First-principles data

* orthorhombic SnGeTi2O8 (space group Pmmm), uniaxial ε_[001] = +1.6%, ε_⊥ = 0: PBE direction-averaged hole mass m_h (harmonic mean) 1.698 m_0
* orthorhombic Hf2N2O (space group Cmcm), lattice fixed to that of Ti2N2O: PBEsol (remark: doubtful: this method may have relaxed the cell to another structure than the given one) direction-averaged hole mass m_h (harmonic mean) 0.448 m_0
* monoclinic SiO2 (space group C2/c): PBEsol (remark: doubtful) direction-averaged hole mass m_h (harmonic mean) 3.109 m_0
* monoclinic TiCl4 (space group P2/c): PBE+D3(BJ) (remark: doubtful) direction-averaged hole mass m_h (harmonic mean) 1.300 m_0
* willemite-II Si3N4: LDA (remark: doubtful) direction-averaged hole mass m_h (harmonic mean) 1.280 m_0
* rutile ZnF2 (space group P42/mnm), -3% uniaxial strain along [001]: r2SCAN (remark: doubtful) direction-averaged hole mass m_h (harmonic mean) 1.712 m_0
* Mg2CdZn2S5 (space group Imm2): r2SCAN+D3(BJ)-ATM direction-averaged hole mass m_h (harmonic mean) 0.675 m_0
* monoclinic FeC2N2Te2 (space group C2/m): r2SCAN+rVV10 direction-averaged hole mass m_h (harmonic mean) 2.070 m_0
* hexagonal ordered W0.75Mo0.25Te2 (space group P-6m2), +3% biaxial strain in (0001), no Poisson relaxation: rev-vdW-DF2 direction-averaged hole mass m_h (harmonic mean) 1.184 m_0, E_strain 21.01 meV per atom, avg. in-plane stress (+ = tension) 4.218 GPa
* monoclinic La2Si2O7 (space group P21/m), (001) biaxial strain, ε = +0.5%: r2SCAN direction-averaged hole mass m_h (harmonic mean) 1.914 m_0
* hexagonal Y2ScAlO6 (space group P-6m2): PBEsol direction-averaged hole mass m_h (harmonic mean) 1.406 m_0
* beta-NaS, (11-20) biaxial strain, ε = -1.5%: SCAN direction-averaged hole mass m_h (harmonic mean) 0.975 m_0
* trigonal Cu2InScO4 (space group P312): PBE+U direction-averaged hole mass m_h (harmonic mean) 2.450 m_0
* trigonal WMo3Se3Te5 (space group P3m1): vdW-DF-C09 direction-averaged hole mass m_h (harmonic mean) 1.005 m_0
* SrHfSe3 (space group Pm-3m): LAK direction-averaged hole mass m_h (harmonic mean) 0.526 m_0, G_VRH 31.84 GPa, aggregate Young's modulus Y (VRH) 82.47 GPa, elastic constant C11 124.9 GPa, elastic constant C12 38.16 GPa
* SrCaTi2O6 (space group Fm-3m): AM05 (remark: doubtful) direction-averaged hole mass m_h (harmonic mean) 1.097 m_0
* rhombohedral InAlO3 (space group R32), (11-20) biaxial strain, ε = -1.5%: PBE+D3(BJ) (remark: doubtful) direction-averaged hole mass m_h (harmonic mean) 1.341 m_0
* orthorhombic ordered W0.25Mo0.75S2 (space group Imm2), (010) biaxial strain, ε = +1.6%: GFN1-xTB (tight binding) (remark: doubtful: it relaxed to a cell whose proportions differ from the given one's by over 8%) direction-averaged hole mass m_h (harmonic mean) 0.879 m_0, E_strain 5.471 meV per atom, avg. in-plane stress (+ = tension) 3.044 GPa
* SnGeSi2O8 (space group C2), +1.2% biaxial strain in the (100) plane: LDA (remark: doubtful: it relaxed to a cell whose proportions differ from the given one's by over 8%) direction-averaged hole mass m_h (harmonic mean) 2.847 m_0, E_strain 0.422 meV per atom, avg. in-plane stress (+ = tension) 0.422 GPa
* tetragonal HfSn5N8 (space group I-4): LAK direction-averaged hole mass m_h (harmonic mean) 0.699 m_0
* orthorhombic ordered InCl0.5I0.5 (space group Amm2), +3.6% biaxial strain in (001), no Poisson relaxation: rVV10 direction-averaged hole mass m_h (harmonic mean) 0.389 m_0, E_strain 11.03 meV per atom, avg. in-plane stress (+ = tension) 1.321 GPa
* hexagonal YPbPI2 (space group P-6m2): LDA (remark: doubtful) direction-averaged hole mass m_h (harmonic mean) 1.246 m_0
* BaSrHf2O6 (space group P4/mmm), at 5 GPa: PBE (remark: doubtful) direction-averaged hole mass m_h (harmonic mean) 1.294 m_0
* orthorhombic HfGeO4 (space group Cmmm): LDA (VWN) direction-averaged hole mass m_h (harmonic mean) 1.725 m_0